* monoclinic HfO₂(001) slab supported on non-crystalline SiO₂, Hf atom (bonded to 6 O at 2.02 to 2.22 Å; 2.4 Å from the defect's centre; 1.5 Å into the monoclinic HfO2 from the interface) at an O vacancy (charge -1; spin moment 1 μB; 0.2 Å into the monoclinic HfO2 from the interface) in a stack: HSE06 (remark: one small model of the interface) intrinsic-atomic-orbital (IAO) charge of Hf (ground state) 1.37 e